Relaxed structures from a DFT study of S on Al's site at the coherent twin boundary on (111) in Al (Fm-3m)

They can include metastable forms, forms that only their symmetry keeps from distorting, and reference structures, such as a clean host or a free molecule. Many lattices were held, and may come from another functional. Learned potentials proposed many of the starting structures, and made any amorphous part.

A periodic cell with the fault and a point defect at one site (191 Al and 1 S atoms), relaxed in r2SCAN:
192
Lattice="8.4618 -4.8854 0 0 9.7708 0 0 0 36.9409" pbc="T T T"
Al 5.666 -3.271 2.249
Al 2.796 1.614 2.249
Al 0 6.542 2.249
Al 1.417 -0.818 2.269
Al 4.243 -0.824 2.259
Al 7.054 -0.798 2.259
Al 0 1.637 2.269
Al 5.626 1.623 2.259
Al 1.408 4.087 2.259
Al 4.218 4.061 2.259
Al 7.044 4.067 2.269
Al 2.836 6.508 2.259
Al 7.054 -4.073 4.574
Al 2.822 -1.629 4.556
Al 5.645 -1.632 4.564
Al 1.408 0.813 4.574
Al 4.226 0.812 4.564
Al 7.053 0.82 4.564
Al 0 3.259 4.556
Al 2.816 3.253 4.564
Al 5.639 3.256 4.556
Al 1.409 5.705 4.564
Al 4.236 5.698 4.564
Al 0 8.145 4.574
Al 4.233 -2.444 6.871
Al 7.051 -2.439 6.87
Al 0 0 6.88
Al 2.824 -0.001 6.87
Al 5.641 0 6.866
Al 1.411 2.447 6.87
Al 4.229 2.442 6.871
Al 7.048 2.44 6.87
Al 0 4.888 6.871
Al 2.821 4.885 6.866
Al 5.638 4.884 6.87
Al 1.413 7.326 6.87
Al 5.639 -3.256 9.19
Al 1.413 -0.816 9.193
Al 4.232 -0.815 9.194
Al 7.051 -0.813 9.194
Al 0 1.632 9.193
Al 2.823 1.63 9.19
Al 5.64 1.628 9.194
Al 1.41 4.073 9.194
Al 4.23 4.07 9.194
Al 7.048 4.069 9.193
Al 0 6.512 9.19
Al 2.822 6.513 9.194
Al 4.231 -2.443 11.515
Al 7.05 -2.442 11.517
Al 0 0 11.512
Al 2.822 0.001 11.517
Al 5.641 0 11.517
Al 1.412 2.444 11.517
Al 4.231 2.443 11.515
Al 7.051 2.441 11.517
Al 0 4.886 11.515
Al 2.821 4.885 11.517
Al 5.639 4.886 11.517
Al 1.411 7.326 11.517
Al 7.052 -4.071 13.818
Al 2.822 -1.629 13.816
Al 5.64 -1.628 13.817
Al 1.41 0.814 13.818
Al 4.232 0.815 13.817
Al 7.052 0.813 13.817
Al 0 3.259 13.816
Al 2.822 3.257 13.817
Al 5.64 3.256 13.816
Al 1.41 5.699 13.817
Al 4.23 5.7 13.817
Al 0 8.143 13.818
Al 5.64 -3.256 16.123
Al 1.411 -0.815 16.125
Al 4.231 -0.814 16.122
Al 7.051 -0.814 16.122
Al 0 1.63 16.125
Al 2.822 1.629 16.123
Al 5.641 1.628 16.122
Al 1.41 4.071 16.122
Al 4.231 4.071 16.122
Al 7.05 4.071 16.125
Al 0 6.513 16.123
Al 2.82 6.514 16.122
Al 4.231 -2.443 18.427
Al 7.052 -2.443 18.427
Al 0 0 18.427
Al 2.82 0 18.427
Al 5.641 0 18.427
Al 1.41 2.442 18.427
Al 4.231 2.443 18.427
Al 7.052 2.443 18.427
Al 0 4.885 18.427
Al 2.821 4.885 18.427
Al 5.641 4.885 18.427
Al 1.41 7.328 18.427
Al 7.05 -4.071 20.729
Al 2.822 -1.629 20.731
Al 5.641 -1.628 20.731
Al 1.411 0.815 20.729
Al 4.231 0.814 20.731
Al 7.051 0.814 20.731
Al 0 3.258 20.731
Al 2.82 3.257 20.731
Al 5.64 3.256 20.731
Al 1.41 5.7 20.731
Al 4.231 5.7 20.731
Al 0 8.141 20.729
Al 5.64 -3.256 23.038
Al 1.41 -0.814 23.036
Al 4.232 -0.815 23.037
Al 7.052 -0.813 23.037
Al 0 1.628 23.036
Al 2.822 1.629 23.038
Al 5.64 1.628 23.037
Al 1.41 4.072 23.037
Al 4.23 4.071 23.037
Al 7.052 4.071 23.036
Al 0 6.512 23.038
Al 2.822 6.513 23.037
Al 4.231 -2.443 25.339
Al 7.051 -2.441 25.337
Al 0 0 25.341
Al 2.822 -0.001 25.337
Al 5.641 0 25.337
Al 1.411 2.445 25.337
Al 4.231 2.443 25.339
Al 7.05 2.442 25.337
Al 0 4.885 25.339
Al 2.821 4.885 25.337
Al 5.639 4.885 25.337
Al 1.412 7.327 25.337
Al 7.048 -4.069 27.661
Al 2.823 -1.63 27.664
Al 5.64 -1.628 27.66
Al 1.413 0.816 27.661
Al 4.232 0.815 27.66
Al 7.051 0.813 27.66
Al 0 3.259 27.664
Al 2.822 3.258 27.66
Al 5.639 3.256 27.664
Al 1.41 5.698 27.66
Al 4.23 5.7 27.66
Al 0 8.139 27.661
Al 4.229 -2.442 29.983
Al 7.048 -2.44 29.984
Al 0 0 29.974
Al 2.824 0.001 29.984
Al 5.641 0 29.987
Al 1.413 2.445 29.984
Al 4.233 2.444 29.983
Al 7.051 2.439 29.984
Al 0 4.883 29.983
Al 2.821 4.885 29.987
Al 5.638 4.887 29.984
Al 1.411 7.324 29.984
Al 5.639 -3.256 32.297
Al 1.408 -0.813 32.28
Al 4.226 -0.812 32.29
Al 7.053 -0.82 32.29
Al 0 1.626 32.28
Al 2.822 1.629 32.297
Al 5.645 1.632 32.29
Al 1.409 4.066 32.29
Al 4.236 4.073 32.29
Al 7.054 4.073 32.28
Al 0 6.512 32.297
Al 2.816 6.517 32.29
Al 7.044 -4.067 34.585
Al 2.796 -1.614 34.605
Al 5.626 -1.623 34.595
Al 1.417 0.818 34.585
Al 4.243 0.824 34.595
Al 7.054 0.798 34.595
Al 0 3.229 34.605
Al 2.836 3.263 34.595
Al 5.666 3.271 34.605
Al 1.408 5.684 34.595
Al 4.218 5.71 34.595
Al 0 8.134 34.585
Al 4.231 -2.443 36.897
Al 7.044 -2.429 36.897
S 0 0 36.897
Al 2.836 0 36.897
Al 5.641 0 36.897
Al 4.231 2.443 36.897
Al 7.044 2.429 36.897
Al 1.418 2.456 36.897
Al 0 4.885 36.897
Al 2.821 4.885 36.897
Al 5.626 4.885 36.897
Al 1.418 7.315 36.897

A periodic cell with the fault and a point defect at one site (191 Al and 1 S atoms), relaxed in r2SCAN:
192
Lattice="8.4618 -4.8854 0 0 9.7708 0 0 0 36.9409" pbc="T T T"
Al 4.232 -0.822 2.246
Al 7.054 -0.814 2.246
Al 2.817 1.624 2.235
Al 5.644 1.626 2.239
Al 1.406 4.073 2.246
Al 4.232 4.072 2.239
Al 7.054 4.071 2.245
Al 2.824 6.512 2.246
Al 5.646 -3.258 2.251
Al 8.461 -3.258 2.25
Al 0.004 6.515 2.251
Al 1.411 8.953 2.25
Al 1.408 0.81 4.546
Al 4.235 0.812 4.531
Al 2.822 3.258 4.531
Al 5.65 3.259 4.54
Al 7.057 -4.072 4.557
Al 2.831 -1.627 4.557
Al 5.645 -1.626 4.558
Al 7.055 0.814 4.559
Al 0.008 3.262 4.557
Al 1.416 5.699 4.558
Al 4.235 5.699 4.559
Al 0.004 8.145 4.557
Al 2.818 -0.008 6.845
Al 1.404 2.441 6.845
Al 4.237 2.444 6.807
Al 7.06 -2.436 6.859
Al 0.01 0.003 6.876
Al 5.637 0.001 6.862
Al 8.457 0.014 6.86
Al 7.054 2.45 6.861
Al 2.822 4.878 6.862
Al 5.65 4.881 6.861
Al 1.422 7.329 6.859
Al 4.242 7.314 6.86
Al 5.708 -3.184 9.191
Al 1.454 -0.775 9.191
Al 4.228 -0.831 9.191
Al 7.076 -0.812 9.191
Al 0.058 1.643 9.191
Al 5.855 1.59 9.191
S 3.574 2.061 9.191
Al 1.397 4.073 9.191
Al 7.082 4.087 9.191
Al 4.306 4.272 9.191
Al 0.098 6.532 9.191
Al 2.837 6.531 9.191
Al 7.06 -2.436 11.524
Al 0.01 0.003 11.507
Al 2.818 -0.008 11.537
Al 5.637 0.001 11.521
Al 8.457 0.014 11.522
Al 1.404 2.441 11.537
Al 7.054 2.45 11.521
Al 2.822 4.878 11.521
Al 5.65 4.881 11.521
Al 1.422 7.329 11.524
Al 4.242 7.314 11.522
Al 4.237 2.444 11.576
Al 7.057 -4.072 13.826
Al 2.831 -1.627 13.825
Al 5.645 -1.626 13.825
Al 1.408 0.81 13.836
Al 7.055 0.814 13.824
Al 0.008 3.262 13.825
Al 5.65 3.259 13.843
Al 1.416 5.699 13.825
Al 4.235 5.699 13.824
Al 0.004 8.145 13.826
Al 4.235 0.812 13.852
Al 2.822 3.258 13.852
Al 5.646 -3.258 16.132
Al 8.461 -3.258 16.132
Al 4.232 -0.822 16.137
Al 7.054 -0.814 16.137
Al 2.817 1.624 16.148
Al 5.644 1.626 16.143
Al 1.406 4.073 16.137
Al 4.232 4.072 16.143
Al 7.054 4.071 16.138
Al 0.004 6.515 16.132
Al 2.824 6.512 16.137
Al 1.411 8.953 16.132
Al 7.053 -2.444 18.442
Al 0.003 0 18.438
Al 2.821 -0.005 18.439
Al 5.644 -0.003 18.438
Al 1.408 2.442 18.439
Al 4.234 2.442 18.44
Al 7.056 2.443 18.442
Al 0.001 4.885 18.443
Al 2.822 4.886 18.438
Al 5.645 4.885 18.442
Al 1.412 7.327 18.442
Al 4.233 7.326 18.443
Al 7.053 -4.072 20.742
Al 5.644 -1.631 20.742
Al 1.411 0.812 20.741
Al 4.233 0.81 20.74
Al 7.054 0.812 20.742
Al 0 3.256 20.742
Al 2.82 3.258 20.74
Al 5.646 3.257 20.741
Al 1.411 5.699 20.742
Al 4.232 5.699 20.742
Al 0.002 8.141 20.742
Al 2.822 8.139 20.742
Al 5.644 -3.257 23.044
Al 1.412 -0.816 23.045
Al 4.233 -0.817 23.045
Al 7.054 -0.815 23.046
Al 0.002 1.627 23.045
Al 2.823 1.628 23.047
Al 5.644 1.627 23.045
Al 1.411 4.071 23.045
Al 4.233 4.071 23.045
Al 7.057 4.072 23.043
Al 0.003 6.513 23.044
Al 2.823 6.513 23.046
Al 4.233 -2.444 25.342
Al 7.054 -2.444 25.343
Al 0.002 -0.001 25.342
Al 2.823 -0.001 25.343
Al 5.644 -0.002 25.343
Al 1.413 2.442 25.343
Al 4.233 2.442 25.344
Al 7.056 2.442 25.342
Al 0.002 4.884 25.342
Al 2.822 4.885 25.343
Al 5.645 4.886 25.342
Al 1.413 7.327 25.343
Al 7.055 -4.072 27.662
Al 2.824 -1.629 27.662
Al 5.643 -1.629 27.662
Al 1.413 0.814 27.662
Al 4.232 0.81 27.662
Al 7.053 0.813 27.662
Al 0.003 3.257 27.662
Al 2.819 3.257 27.662
Al 5.646 3.257 27.662
Al 1.413 5.698 27.662
Al 4.233 5.698 27.662
Al 0.003 8.142 27.662
Al 4.233 -2.444 29.982
Al 7.054 -2.444 29.981
Al 0.002 -0.001 29.981
Al 2.823 -0.001 29.98
Al 5.644 -0.002 29.981
Al 1.413 2.442 29.98
Al 4.233 2.442 29.98
Al 7.056 2.442 29.982
Al 0.002 4.884 29.982
Al 2.822 4.885 29.981
Al 5.645 4.886 29.982
Al 1.413 7.327 29.981
Al 5.644 -3.257 32.28
Al 1.412 -0.816 32.278
Al 4.233 -0.817 32.278
Al 7.054 -0.815 32.278
Al 0.002 1.627 32.278
Al 2.823 1.628 32.277
Al 5.644 1.627 32.279
Al 1.411 4.071 32.278
Al 4.233 4.071 32.279
Al 7.057 4.072 32.28
Al 0.003 6.513 32.28
Al 2.823 6.513 32.278
Al 7.053 -4.072 34.582
Al 5.644 -1.631 34.581
Al 1.411 0.812 34.582
Al 4.233 0.81 34.583
Al 7.054 0.812 34.582
Al 0 3.256 34.581
Al 2.82 3.258 34.583
Al 5.646 3.257 34.583
Al 1.411 5.699 34.581
Al 4.232 5.699 34.582
Al 0.002 8.141 34.582
Al 2.822 8.139 34.581
Al 7.053 -2.444 36.882
Al 0.003 0 36.886
Al 2.821 -0.005 36.884
Al 5.644 -0.003 36.885
Al 1.408 2.442 36.884
Al 4.234 2.442 36.883
Al 7.056 2.443 36.881
Al 0.001 4.885 36.881
Al 2.822 4.886 36.885
Al 5.645 4.885 36.881
Al 1.412 7.327 36.882
Al 4.233 7.326 36.881

A periodic cell with the fault and a point defect at one site (191 Al and 1 S atoms), relaxed in r2SCAN:
192
Lattice="8.4618 -4.8854 0 0 9.7708 0 0 0 36.9409" pbc="T T T"
Al 8.454 -3.244 2.236
Al 1.403 -0.804 2.237
Al 2.818 1.643 2.244
Al 1.403 4.088 2.248
Al 4.228 4.087 2.249
Al 7.044 4.082 2.24
Al 5.635 -3.239 2.253
Al 4.217 -0.797 2.258
Al 7.045 -0.799 2.253
Al 5.632 1.644 2.256
Al 8.457 1.649 2.259
Al 2.816 6.535 2.257
Al 7.035 -4.054 4.528
Al 8.456 -1.598 4.544
Al 1.395 0.837 4.51
Al 2.786 -1.589 4.585
Al 5.618 -1.604 4.559
Al 4.207 0.836 4.571
Al 7.041 0.827 4.561
Al 2.819 3.27 4.553
Al 5.643 3.28 4.572
Al 8.453 3.26 4.56
Al 1.412 5.711 4.561
Al 4.225 5.727 4.553
Al 7.014 -2.399 6.832
Al 4.244 -2.421 6.869
Al 2.851 -0.013 6.91
Al 5.65 0.035 6.867
Al 8.46 0.011 6.864
S 0.266 0.646 6.856
Al 4.237 2.445 6.867
Al 7.075 2.487 6.867
Al 1.515 2.618 6.861
Al 5.645 4.879 6.87
Al 2.862 4.97 6.867
Al 1.399 7.351 6.874
Al 5.683 -3.279 9.179
Al 4.269 -0.84 9.202
Al 7.072 -0.839 9.182
Al 0.019 1.604 9.246
Al 2.837 1.614 9.209
Al 5.648 1.613 9.196
Al 1.423 4.062 9.197
Al 4.23 4.057 9.196
Al 7.053 4.051 9.187
Al 0.014 6.506 9.18
Al 2.849 6.506 9.205
Al 1.436 8.93 9.218
Al 7.06 -2.455 11.528
Al 2.838 -0.023 11.526
Al 5.656 -0.016 11.519
Al 1.423 2.431 11.536
Al 4.234 2.424 11.522
Al 7.063 2.428 11.507
Al 0.008 4.868 11.51
Al 2.829 4.869 11.521
Al 5.651 4.865 11.511
Al 1.42 7.308 11.512
Al 4.253 7.307 11.523
Al 0.011 9.754 11.527
Al 5.646 -1.64 13.829
Al 1.419 0.8 13.829
Al 4.239 0.803 13.823
Al 7.057 0.803 13.822
Al 2.831 3.246 13.828
Al 5.648 3.245 13.817
Al 0.005 3.251 13.823
Al 1.414 5.686 13.824
Al 4.237 5.687 13.823
Al 7.055 5.687 13.827
Al 0.007 8.125 13.823
Al 2.829 8.126 13.817
Al 4.232 -0.823 16.129
Al 7.053 -0.819 16.13
Al 0.002 1.624 16.124
Al 2.826 1.622 16.128
Al 5.644 1.621 16.129
Al 1.412 4.066 16.129
Al 4.234 4.063 16.131
Al 7.052 4.062 16.126
Al 0.003 6.506 16.129
Al 2.823 6.505 16.128
Al 5.642 6.508 16.129
Al 1.415 8.945 16.126
Al 7.048 -2.447 18.432
Al 2.821 -0.006 18.432
Al 5.641 -0.004 18.433
Al 8.46 -0.004 18.433
Al 1.41 2.439 18.432
Al 4.232 2.438 18.433
Al 7.05 2.436 18.433
Al 2.82 4.883 18.433
Al 5.639 4.88 18.433
Al 8.46 4.879 18.427
Al 1.409 7.321 18.432
Al 4.229 7.323 18.432
Al 5.637 -1.63 20.732
Al 8.459 -1.629 20.733
Al 1.405 0.812 20.733
Al 4.229 0.813 20.732
Al 7.048 0.814 20.732
Al 2.818 3.256 20.732
Al 5.638 3.255 20.733
Al 8.458 3.255 20.733
Al 1.407 5.699 20.732
Al 4.227 5.698 20.732
Al 7.049 5.697 20.733
Al 2.817 8.14 20.733
Al 8.456 -3.257 23.038
Al 4.226 -0.813 23.037
Al 7.046 -0.812 23.036
Al 2.816 1.63 23.036
Al 5.636 1.63 23.038
Al 8.457 1.63 23.036
Al 1.406 4.073 23.037
Al 4.226 4.072 23.037
Al 7.046 4.071 23.038
Al 2.816 6.516 23.038
Al 5.635 6.516 23.036
Al 1.404 8.957 23.038
Al 4.225 -2.44 25.336
Al 7.044 -2.439 25.336
Al 2.815 0.004 25.337
Al 5.636 0.004 25.337
Al 8.455 0.005 25.336
Al 1.406 2.447 25.336
Al 4.226 2.447 25.336
Al 7.047 2.447 25.337
Al 2.815 4.89 25.337
Al 5.636 4.89 25.337
Al 8.455 4.887 25.336
Al 1.403 7.332 25.336
Al 7.044 -4.064 27.655
Al 2.815 -1.623 27.656
Al 5.634 -1.622 27.657
Al 8.455 -1.62 27.656
Al 1.404 0.82 27.655
Al 4.225 0.821 27.657
Al 7.045 0.822 27.657
Al 2.815 3.264 27.657
Al 5.634 3.262 27.656
Al 8.455 3.262 27.655
Al 1.403 5.707 27.657
Al 4.224 5.706 27.657
Al 8.455 -4.877 29.975
Al 4.223 -2.433 29.977
Al 7.044 -2.434 29.977
Al 2.815 0.008 29.975
Al 5.635 0.009 29.978
Al 8.455 0.01 29.976
Al 1.403 2.452 29.976
Al 4.226 2.452 29.977
Al 7.045 2.451 29.976
Al 2.813 4.895 29.978
Al 5.633 4.894 29.976
Al 1.403 7.336 29.976
Al 5.632 -3.247 32.275
Al 8.455 -3.245 32.278
Al 1.406 -0.805 32.277
Al 4.226 -0.804 32.275
Al 7.044 -0.803 32.274
Al 2.817 1.64 32.276
Al 5.635 1.638 32.275
Al 8.455 1.638 32.275
Al 1.404 4.083 32.274
Al 4.223 4.082 32.276
Al 7.043 4.081 32.276
Al 2.815 6.524 32.274
Al 7.041 -4.062 34.581
Al 2.817 -1.619 34.583
Al 5.634 -1.618 34.579
Al 8.456 -1.615 34.583
Al 1.409 0.824 34.582
Al 4.228 0.825 34.58
Al 7.045 0.826 34.58
Al 2.817 3.268 34.58
Al 5.636 3.268 34.585
Al 8.455 3.262 34.582
Al 1.404 5.711 34.579
Al 4.224 5.711 34.58
Al 8.453 -4.876 36.874
Al 4.223 -2.427 36.882
Al 7.04 -2.428 36.88
Al 2.817 0.01 36.882
Al 5.635 0.014 36.888
Al 8.456 0.011 36.885
Al 1.404 2.456 36.878
Al 4.225 2.457 36.88
Al 7.044 2.451 36.886
Al 2.816 4.9 36.887
Al 5.632 4.897 36.887
Al 1.403 7.335 36.883

A periodic cell with the fault and a point defect at one site (191 Al and 1 S atoms), relaxed in r2SCAN:
192
Lattice="8.4618 -4.8854 0 0 9.7708 0 0 0 36.9409" pbc="T T T"
Al 5.64 -3.244 2.245
Al 7.037 -0.804 2.241
Al 0 1.632 2.21
Al 2.818 1.631 2.213
Al 5.638 1.642 2.243
Al 1.408 4.074 2.248
Al 4.241 4.083 2.242
Al 1.408 -0.796 2.27
Al 4.212 -0.795 2.264
Al 8.456 1.631 2.253
Al 7.068 4.092 2.265
Al 2.821 6.517 2.253
Al 8.374 -1.546 4.538
Al 2.895 3.324 4.537
Al 2.802 -1.608 4.566
Al 5.634 -1.626 4.559
Al 4.241 0.801 4.571
Al 7.028 0.859 4.559
Al 5.641 3.262 4.559
Al 1.407 5.685 4.566
Al 4.243 5.74 4.559
Al 7.033 5.688 4.574
Al 0.012 8.161 4.565
S 1.382 1.47 4.812
Al 7.05 -2.455 6.873
Al 2.849 -0.028 6.889
Al 5.658 -0.016 6.873
Al 4.22 2.428 6.87
Al 7.038 2.43 6.871
Al 0 4.868 6.865
Al 2.811 4.867 6.863
Al 5.616 4.869 6.872
Al 8.428 4.859 6.889
Al 1.406 7.328 6.86
Al 4.236 7.314 6.87
Al 1.406 2.469 6.985
Al 8.455 -3.266 9.211
Al 4.232 -0.815 9.193
Al 7.052 -0.819 9.197
Al 2.821 1.619 9.212
Al 5.639 1.624 9.193
Al 8.46 1.629 9.193
Al 1.407 4.088 9.225
Al 4.224 4.066 9.196
Al 7.043 4.07 9.193
Al 2.817 6.514 9.192
Al 5.637 6.509 9.193
Al 1.408 8.95 9.207
Al 7.044 -2.441 11.522
Al 2.823 -0.003 11.529
Al 5.637 -0.002 11.519
Al 8.456 0.004 11.523
Al 1.409 2.444 11.53
Al 4.235 2.444 11.522
Al 7.052 2.44 11.518
Al 2.824 4.89 11.522
Al 5.643 4.883 11.519
Al 8.457 4.883 11.529
Al 1.409 7.327 11.517
Al 4.228 7.325 11.518
Al 5.641 -1.632 13.822
Al 8.458 -1.63 13.821
Al 1.41 0.807 13.825
Al 4.232 0.81 13.822
Al 7.048 0.812 13.823
Al 2.823 3.256 13.821
Al 5.64 3.253 13.822
Al 8.461 3.251 13.818
Al 1.41 5.696 13.821
Al 4.232 5.697 13.823
Al 7.049 5.695 13.822
Al 2.82 8.136 13.818
Al 8.46 -3.261 16.125
Al 4.23 -0.819 16.126
Al 7.05 -0.817 16.128
Al 2.822 1.625 16.125
Al 5.642 1.624 16.128
Al 8.46 1.626 16.127
Al 1.41 4.069 16.125
Al 4.231 4.068 16.128
Al 7.052 4.066 16.126
Al 2.821 6.511 16.127
Al 5.639 6.51 16.128
Al 1.41 8.949 16.124
Al 7.05 -2.447 18.428
Al 2.82 -0.005 18.428
Al 5.641 -0.005 18.428
Al 1.41 2.437 18.429
Al 4.231 2.438 18.428
Al 7.051 2.437 18.429
Al -0.001 4.882 18.429
Al 2.821 4.882 18.429
Al 5.64 4.88 18.428
Al 1.41 7.322 18.429
Al 4.231 7.323 18.429
Al 0 9.765 18.428
Al 5.639 -1.634 20.729
Al 8.46 -1.633 20.731
Al 1.41 0.809 20.731
Al 4.23 0.809 20.729
Al 7.051 0.809 20.729
Al 2.821 3.252 20.731
Al 5.642 3.252 20.729
Al 1.41 5.695 20.73
Al 4.23 5.694 20.729
Al 7.051 5.694 20.729
Al 0 8.137 20.73
Al 2.82 8.137 20.73
Al 8.46 -3.263 23.035
Al 4.23 -0.819 23.034
Al 7.05 -0.82 23.033
Al 2.82 1.623 23.035
Al 5.641 1.623 23.034
Al 1.409 4.066 23.034
Al 4.23 4.065 23.033
Al 7.051 4.066 23.034
Al -0.001 6.509 23.034
Al 2.82 6.509 23.034
Al 5.64 6.508 23.034
Al 1.409 8.952 23.034
Al 7.05 -2.447 25.334
Al 2.819 -0.006 25.332
Al 5.641 -0.005 25.334
Al 8.46 -0.004 25.334
Al 1.409 2.438 25.333
Al 4.23 2.439 25.334
Al 7.05 2.437 25.334
Al 2.82 4.881 25.334
Al 5.639 4.88 25.334
Al 1.409 7.323 25.334
Al 4.23 7.323 25.334
Al -0.001 9.764 25.332
Al 1.408 0.811 27.65
Al 5.638 -1.631 27.653
Al 8.459 -1.632 27.653
Al 4.229 0.811 27.652
Al 7.049 0.811 27.654
Al 2.819 3.253 27.653
Al 5.641 3.254 27.653
Al 1.408 5.697 27.652
Al 4.229 5.696 27.654
Al 7.049 5.696 27.652
Al -0.001 8.138 27.653
Al 2.818 8.138 27.653
Al 7.047 -2.444 29.972
Al 2.82 -0.003 29.972
Al 5.639 -0.001 29.971
Al 8.459 0 29.971
Al 1.408 2.443 29.973
Al 4.231 2.442 29.972
Al 7.049 2.441 29.971
Al 2.819 4.885 29.971
Al 5.639 4.884 29.971
Al 8.458 4.883 29.972
Al 1.408 7.325 29.971
Al 4.229 7.326 29.971
Al 8.456 -3.258 32.273
Al 4.23 -0.815 32.274
Al 7.047 -0.814 32.269
Al 2.823 1.627 32.273
Al 5.642 1.627 32.27
Al 8.46 1.629 32.27
Al 1.408 4.073 32.274
Al 4.231 4.072 32.269
Al 7.049 4.07 32.274
Al 2.819 6.514 32.27
Al 5.637 6.513 32.269
Al 1.408 8.951 32.272
Al 7.048 -4.069 34.578
Al 5.638 -1.625 34.573
Al 8.455 -1.625 34.573
Al 1.409 0.811 34.567
Al 4.231 0.817 34.578
Al 7.051 0.817 34.58
Al 2.824 3.261 34.574
Al 5.642 3.261 34.573
Al 1.409 5.701 34.581
Al 4.228 5.702 34.58
Al 0 8.138 34.577
Al 2.817 8.138 34.577
Al 4.231 -2.438 36.885
Al 7.049 -2.441 36.884
Al 2.82 -0.005 36.871
Al 5.637 0.003 36.88
Al 1.408 2.446 36.859
Al 4.229 2.445 36.884
Al 7.047 2.448 36.885
Al 0 4.888 36.882
Al 2.816 4.888 36.883
Al 5.642 4.889 36.881
Al 8.458 4.88 36.871
Al 1.408 7.337 36.9
